1. TiTaAl, (10$\bar{1}$0)-cut slab, approximately 8 Å thick, with In on the outermost Al sites: DFT-r2SCAN density of states within about 0.2 eV of the Fermi energy 0.776 states/eV per atom
2. BaV3O8 (space group P21/m), K substituting for Ba, 1 in 4: DFT-r2SCAN ΔE$_{sub}$ 3.5 eV
3. Pt$_2$PdAu$_9$ (space group P4/mmm), neutral Au monovacancy (site 1 of 4), 24-atom supercell: HSEsol density of states within about 0.4 eV of the Fermi energy 0.296 states/eV per atom
4. ordered Sc$_2$S$_{0.5}$Se$_{2.5}$ (space group C2/m), neutral antisite S on the Se sublattice (site 1 of 3), 30-atom simulation cell, with respect to the elemental phases: PET-OMAD-S (machine-learned potential) formation energy E$_f$ -0.4 eV